DFT results

RuCl adsorbed on Ru(0001) by rev-vdW-DF2 -> nearest-neighbor distance from adsorbate Ru to surface Ru 2.39 angstrom, Ru–Cl bond length in the adsorbate 2.22 angstrom